Simulation summary

Task: estimate the RPBE//r2SCAN+rVV10 result for the reaction I* + H* → HI(g) (recombinative desorption) at an adatom and the nearest rest atom (Ge-I and Sn-H) on otherwise clean Ge(111)-2×2 with adatoms (1.66 nm² cell) (remark: r2SCAN+rVV10 missed its lab check on barriers; the saddle may be that of another motion).
Answer: activation barrier 0.83 eV, reverse barrier (from the adsorbed products) -0.06 eV and overall barrier (largest rise from any state to a later one, desorption included) 0.89 eV

Q: What does HSE06 ΔSCF on r2SCAN+rVV10 geometries give for an S atom (in C2H7NSSb; bonded to H and Sb) of the adsorbed product of the step O-Sb(NMe2)2* + H2S → O-Sb(NMe2)(SH)* + HNMe2 (earlier: Sb(NMe2)3 binds at O-H and loses NMe2 as HNMe2) on α-cristobalite SiO$_2$(101) slab with single (Q3) silanols at a coverage of 4.9 nm⁻² (adsorbate coverage of 0.61 per nm²) (remark: not checked against measurements; the product may have lower forms; less sure, as electrons probably drifted into a level that the hole pulls down)?
A: The core-level S 2p3/2 binding-energy shift (relative to S bonded to 2 H in gaseous H2S) is -1.70 eV.

Q: What does HSE06 hybrid DFT give for C on La's site in hexagonal La2O3 (P-3m1) (net spin 1 μB at charge -4 and 0 μB at charge -5) (remark: the same atoms are lower as another defect; an unsure charge correction)?
A: The mass-weighted displacement ΔQ between the charge states (-4/-5) is 4.78 amu^½ Å and the largest displacement of an atom between the charge states (-4/-5) is 0.48 Å.

Task: estimate the RPBE//rev-vdW-DF2 result for the (CH3)2NNH2 adsorbate on Rh(111) precovered with ethylcyclopentadienyl at an areal density of 1.9 nm⁻² (lateral cell area: 1.57 nm²) (remark: the same calculation in rev-vdW-DF2 missed its lab check on clean surfaces).
Answer: adsorption energy (negative if bound) 0.01 eV

Task: estimate the rev-vdW-DF2 result for the reaction Mo((CH3)3CN)2(N(CH3)2)2* → Mo((CH3)3CN)(N(CH3)2)2* + (CH3)3CN* on Si-terminated tetragonal MoSi2(112) precovered with 2.4 N(CH3)2 per nm² (cell cross-section 1.65 nm^2) (remark: this method missed its lab check on clean surfaces' barriers; the surface itself rearranges; the layer rearranges into a higher form than its reference, and a lower one may exist; the clean surface was searched harder than the layer; it binds differently on the clean surface; the clean surface's value is doubtful).
Answer: energy of the transition state less that on the clean surface, both relative to the gas 1.28 eV

Task: estimate the ωB97X-D3(BJ) result for the reactant complex (RC) for the ligand-exchange reaction CuI + SiH$_2$Cl$_2$ → CuH + SiHCl$_2$I in the gas phase (multiplicity = 1).
Answer: entropy at 298 K and 1 bar relative to the separated reactants -136.2 J/(mol K), Cu-Cl distance (additional bond between the two reactants) 2.24 Å, Cu-Cl Mayer bond order (additional bond between the two reactants) 0.48 and total Hirshfeld charge on the first reactant's atoms -0.15 e

Task: estimate the r2SCAN molecular dynamics result for the recoil ejection of AlCl from the surface of clean Al(110) surface after addition of 1.1 Cl/nm² (kick along the outward normal to the group fragment of 1 Al and 1 Cl as a whole, which has 7 Al-Al bonds to the surface and whose Al lies 2.15 Å below the highest atom, 0.90 nm² cell at 0 K, one trajectory after a recoil of 2.704 eV).
Answer: force pulling the fragment of 1 Al and 1 Cl back (at 20.77 fs) 1.18 eV/Å, force pulling the fragment of 1 Al and 1 Cl back (at 38 fs) 1.29 eV/Å, force pulling the fragment of 1 Al and 1 Cl back (at 65.19 fs) 1.04 eV/Å, force pulling the fragment of 1 Al and 1 Cl back (at 92.46 fs) 0.68 eV/Å, force pulling the fragment of 1 Al and 1 Cl back (at 135.31 fs) 0.47 eV/Å and force pulling the fragment of 1 Al and 1 Cl back (at 189.85 fs) 0.18 eV/Å

Task: estimate the r2SCAN+rVV10 on r2SCAN geometries result for an Fe atom dissolved interstitially in amorphous InGaZnO$_4$ (E$_F$ = E$_g$/2 above the VBM) (remark: not checked against measurements; a learned potential made the glass).
Answer: most stable charge state 3 e